## baddeleyite-type HfO₂, carbon in an interstitial position, spin state with total moment 1 μB for defect charge +3 and 0 μB for defect charge +2, metastable form of the defect at charge +2
DD-r2SCAN results
remark: one charge is never the lowest (negative U); such barriers missed their lab check, and real ones can be far lower
classical electron trapping barrier from configuration-coordinate potential energy curves, defect charge +3 before capture: 0.65 eV
nonradiative electron capture barrier in the Marcus approximation, charge state +3 before capture: 0.38 eV